DFT-r2SCAN run on triclinic IrCuF6 (P-1) finished: largest site-resolved magnetic moment = 0.75 Bohr magnetons, volume magnetization μ0M = 0.24 T, energy by which FM order is favored over the best competing order = 8 meV per magnetic atom
DFT-r2SCAN run on MnIrPtZn (P4mm) finished: largest site-resolved magnetic moment = 3.83 Bohr magnetons, volume magnetization μ0M = 0.00 T, magnitude of the spin polarization at the Fermi level = 0.0 %, energy by which FM order is favored over the best competing order = -194.1 meV per magnetic atom
r2SCAN+U run on cubic Fe8B12O29 (P-43m) finished: largest site-resolved magnetic moment = 3.90 Bohr magnetons, volume magnetization μ0M = 0.00 T, energy by which FM order is favored over the best competing order = -21.6 meV per magnetic atom
r2SCAN+U+rVV10 run on hexagonal MoI3 (P63/mcm) finished: largest site-resolved magnetic moment = 2.47 Bohr magnetons, volume magnetization μ0M = 0.00 T, energy by which FM order is favored over the best competing order = -91.7 meV per magnetic atom